Simulation summary

Within r²SCAN, an orthorhombic Y2Zn3Ge(001) slab in Fmmm (outermost layer a half layer of Y, subsurface ZnGe) is found to have a surface energy γ of 1.59 J/m^2.

a monoclinic Zr5TaN6(131) slab in C2/m (outermost layer Zr5TaN6, subsurface Zr5TaN6) was studied in r²SCAN, where its surface energy γ equals 1.50 J/m^2.

Within r²SCAN, a monoclinic Li5NbO5(110) slab in C2/m (outermost layer a half layer of O, subsurface 2 Li) is found to have a surface energy γ of 0.78 J/m^2.

Within r²SCAN, a tetragonal Ta4Rh5(100) slab in I4/mmm (outermost layer a half layer of Ta2Rh, subsurface 2 Rh) is found to have a surface energy γ of 2.79 J/m^2.

The (100) surface of W6PCl17 in C2 (ending in Cl over 3 Cl) was studied in r2SCAN+U+rVV10, where its surface energy γ equals 0.15 J/m^2.

a hexagonal Cs3W2Cl9(10-10) slab in P6_3/mmc (outermost layer a half layer of CsCl, subsurface 2 Cl, CsW, Cl, 2 Cl, Cl, CsW, 2 Cl, CsCl and 2 Cl) was studied in r2SCAN+U+rVV10, where its surface energy γ equals 0.18 J/m^2.

Within r²SCAN, a rhombohedral InGaO3(01-12) slab in R-3 (outermost layer O, subsurface O and In) is found to have a surface energy γ of 1.36 J/m^2.

The (11-1) surface of pavonite (AgBi3S5) (outermost layer S, subsurface BiS) was studied in r²SCAN, where its surface energy γ equals 0.35 J/m^2.